Calculated properties

NaSnSe2 (R-3m) | r²SCAN+rVV10 | least plasma energy over polarisations: 2.32 eV | share of sunlight that a flat surface absorbs: 68 % | plasmonic quality −ε1/ε2 at 633 nm: 0.00 | reflectance at 633 nm: 27 % | transmittance of daylight through a film 10 nm thick: 57 % | contrast of the reflectance between polarisations at 633 nm: 1 points
SiSe2 (silicon diselenide) (#122) | r²SCAN+rVV10 | density-of-states mass of the electrons: 1.42 mₑ | electron mass in the lightest direction: 0.44 mₑ | electron mass in the heaviest direction: 0.74 mₑ | electrons' distance to the next band at their edge: 0.27 eV | density-of-states mass of the holes: 2.88 mₑ | hole mass in the lightest direction: 1.04 mₑ
zircon-type tantalum borate | an independent-particle absorption spectrum (r²SCAN, shifted to HSE06's gap) (remark: by direct transitions alone, 0.18 eV above the indirect gap) | photon energy at which absorption reaches 1 per μm: 5.43 eV
CsNb3O6(SeO3)(TeO3) (P63) | r²SCAN | volume: 16.0 Å³ per atom